Hf2TiTe6 in No. 162 was studied in LDA (remark: doubtful: it includes the strain energy of another functional's geometry), where its enthalpy of formation equals -0.8 eV per atom.
Tl2PtBr4 in P4/mmm was studied in PBEsol, where its mean atomic volume equals 33 Å^3/atom.
A (100) film of Ti2RuSi2 (about 9 Å thick (on the ordered crystal's own axes), with Ta for the outermost Ti) was studied in r²SCAN, where its calculated band gap equals 0.0 eV.
LaPrMo4Si4C2 in I4/mmm was studied in PET-OMat-S (machine-learned potential), where its speed of sound (shear waves, polycrystal) equals 3.713 km s⁻¹ and its Debye temperature Θ_D from the average sound velocity equals 484.1 K.
Zr3N2 in No. 71 was studied in PBEsol, where its mean density of states in a window of roughly ±0.2 eV centred on E_F equals 0.416 states/eV per atom, its Voigt–Reuss–Hill shear modulus equals 115.1 GPa, its VRH-averaged elastic modulus E equals 288.3 GPa, its ν_H equals 0.253, its longitudinal wave velocity of the polycrystalline aggregate equals 7.047 km s⁻¹ and its speed of sound (shear waves, polycrystal) equals 4.054 km s⁻¹.
Within PBEsol, a (110)-oriented surface of CeAgCd2 in No. 225 (5.0 Å thick layer) (remark: doubtful) is found to have a mean density of states in a window of roughly ±0.2 eV centred on E_F of 2.630 states/eV per atom.
A (100)-oriented surface of Ag2TeI4 in No. 87 (12.0 Å thick layer) was studied in HSEsol, where its calculated direct gap E_g,dir equals 1.894 eV.
Within r²SCAN, a (010)-oriented surface of Ca4AuSnN2 in No. 38 (8.7 Å thick layer) is found to have a vacuum work function of 3.0 eV.
Within r²SCAN, ScAgSe2 in No. 164 is found to have an elastic tensor component C44 of 12.51 GPa, a ν_H of 0.357, a longitudinal wave velocity of the polycrystalline aggregate of 4.065 km s⁻¹, a speed of sound (shear waves, polycrystal) of 1.914 km s⁻¹ and a Debye temperature Θ_D from the average sound velocity of 229.5 K.
Within r²SCAN+rVV10, PdCu4Ni2 in No. 2 is found to have a mean density of states in a window of roughly ±0.4 eV centred on E_F of 0.876 states/eV per atom.
Within PBEsol, Sn_Si in 2H-SiC (1 out of 24) is found to have an onset of the high-absorption region (α ≥ 10/μm) of 4.619 eV, a power reflection coefficient at 589 nm of 23.35 %, an index of refraction at 589 nm of 2.870, an extinction coefficient at 589 nm of 0.000, an index of refraction at 193 nm of 3.665 and an extinction coefficient at 193 nm of 2.929.
Ga substituting for Sn (next to 4 Ag, 2 Cu and 8 Ni) in Ni8AgCu3Sn4 in P4/mmm (1 in 8) was studied in r²SCAN, where its a-axis length equals 4.215 Å, its cell parameter along the c axis equals 11.81 Å, its mean dopant–neighbour distance over the 14 closest atoms equals 2.733 Å and its relative change in mean atomic volume equals -1.392 %.
Pb2TiSnO6 in No. 123 was studied in GAM, where its electron effective mass equals 0.32 m_0.
Within r²SCAN, neutral Va_Ag (next to 3 Ag and 9 Au) in PdAu7Ag4 in No. 2 (24-site supercell) is found to have a mean density of states in a window of roughly ±0.4 eV centred on E_F of 0.278 states/eV per atom.
Within BEEF-vdW, NiAgCu12Ge2 in No. 44 is found to have a calculated band gap of 0.0 eV.
Within PBEsol, Co2MoSi3 in No. 160 (remark: without LO-TO splitting) is found to have a highest Γ-point phonon frequency of 389 cm⁻¹.
Neutral Na_Sb in NaBa3SbO6 in No. 167 (44-site supercell) was studied in DSH (remark: doubtful), where its calculated max. energy gap near E_F equals 2.544 eV.
Sb_Te (site 2 of 3) in Hf2NbS3Te3 in No. 156 (1 out of 12) was studied in r²SCAN+rVV10, where its mean density of states in a window of roughly ±0.4 eV centred on E_F equals 0.423 states/eV per atom.
Within GW (G0W0@r²SCAN), Se_Te in BeZn3Te4 in No. 215 (1 out of 16) is found to have a calculated max. energy gap near E_F of 2.743 eV and a calculated energy gap between occupied and unoccupied states of 2.743 eV.
A (001)-oriented surface of Na2AgCl3 in No. 139 (8.3 Å thick layer) was studied in AM05, where its surface energy equals 0.1 J m-2.
Within vdW-DF3-opt2, a neutral Sc vacancy in Sc3ZrO in Pm-3m (40-atom cell) is found to have a mean density of states in a window of roughly ±0.4 eV centred on E_F of 1.307 states/eV per atom.
As substituting for S (site 2 of 3) in Mg2Cd3S3Se2 in Imm2 (1 in 9) was studied in r²SCAN, where its total spin moment per cell equals 1 Bohr magnetons and its maximum local spin moment equals 0.413 Bohr magnetons.
Within HSE06, a (100)-oriented surface of CsLi2Sb in No. 59 (19.1 Å thick layer) is found to have a mean nearest-neighbour distance of 2.955 Å, a slab thickness between the outermost nuclei of 17.43 Å and a minimum atomic pair distance r_min of 2.618 Å.
Within PBEsol, Hf3Si2 in No. 127 is found to have a mean density of states in a window of roughly ±0.4 eV centred on E_F of 0.641 states/eV per atom.